[rev-vdW-DF2] Mo3WS4Se4 [No. 6]: computed direct band gap = 1.055 eV
[GLLB-SC] 19H-silicon carbide [No. 156], under biaxial strain of +1% in the (10-10) plane, other dimensions fixed: computed direct band gap = 4.350 eV [measured: unstrained SiC (3C, F-43m): smallest direct gap 5.8 eV (X5v-X1c critical point transition, assigned with band calculation, reflectivity)]
[GW (G0W0 from PBE)] gallium(III) phosphide: computed electronic band gap = 2.2 eV [measured: band gap 2.24 eV (300 K)]
[MACE-MPA-0 (machine-learned potential)] Ti3ZrN4 [No. 166], (0001) plane strained biaxially by +1.6%: mean atomic volume = 10 Å³/atom
[PBE] Ag3Cu3Sn2 [Pm]: mean atomic volume = 17 Å³/atom
[PBE] Sr2CaMoO6 [Fm-3m], at 4.5 GPa: lattice parameter a = 8.226 Å, density = 4.860 g cm⁻³, average nearest-neighbour interatomic distance = 2.139 Å
[PBE] Ni2GeSi [No. 14]: computed electronic band gap = 0.0 eV
[PET-OMAD-S (machine-learned potential)] NbTi4N5 [No. 12]: bulk elastic modulus = 271 GPa
[optB88-vdW] K3NaS2O8 [P-3m1], +2.4% biaxial strain in the (10-10) plane: average electron effective mass = 0.51 m0
[PBEsol] In2SeS, freestanding sheet: lattice parameter a = 3.914 Å, average nearest-neighbour interatomic distance = 2.577 Å, vertical height h between the lowest and highest atoms = 5.246 Å
[PBE] Sn2GaFe2La [No. 11]: lattice parameter a = 6.658 Å, b-axis length = 5.481 Å, c-axis length = 6.687 Å, β (conventional cell) = 103.3 °
[WC] ZrNb3N4 [No. 221] (remark: doubtful): electronic DOS in a window of about ±0.2 eV centered on the Fermi energy = 0.484 states/eV per atom
[PBEsol] FeNiCo2 [No. 139]: density = 9.120 g cm⁻³, average nearest-neighbour interatomic distance = 2.461 Å, lattice parameter a = 3.480 Å, c-axis length = 6.987 Å, ⟨d⟩ from the Fe site to its 12 NNs = 2.464 Å
[r2SCAN+rVV10] Ge4Se3Te [No. 6]: shortest Te–neighbor distance in the first coordination shell = 2.720 Å, d_max from Te to its first coordination shell = 2.775 Å
[LDA] AlGa5P6 [No. 156], +1% strain along the [1-100] axis, no transverse cell relaxation: computed direct band gap = 1.141 eV
[LDA] CuBaSeF [No. 129]: lowest Γ-point phonon frequency excluding acoustic modes (imaginary reported as negative) = 11.60 cm^-1
[rev-vdW-DF2] Mo2STe3 [No. 156], P3m1 ordered phase, 22% dissimilar pairs: computed electronic band gap = 0.2 eV
[vdW-DF-C09] Sn3Ge4Si3 [No. 8]: mean atomic volume = 26 Å³/atom
[PET-MAD-S 1.6 (machine-learned potential)] BiCuN2 [No. 122] (remark: without LO-TO splitting): ω_max(Γ) = 494 cm^-1
[PET-OMat-S (machine-learned potential)] Co3FeNb2 [No. 194]: heat of formation = -0.2 eV/atom
[TPSS] Mo2HfN3 [No. 164] (remark: doubtful: it includes the strain energy of another functional's geometry): heat of formation = -0.7 eV/atom
[r2SCAN+rVV10] Sn2ZnCdO6 [No. 146], R3 ordered phase, 54% dissimilar pairs: direction-averaged hole mass m_h (harmonic mean) = 1.300 m0, total energy minus that of the R3 configuration in which 46% of pairs are unlike = 44.33 meV atom⁻¹
[optB88-vdW] WHf3Si2 [No. 5], at the lattice parameters of Ta3WSi2: computed electronic band gap = 0.0 eV
[LDA+U] MgCd4Te5 [No. 44]: computed direct band gap = 0.701 eV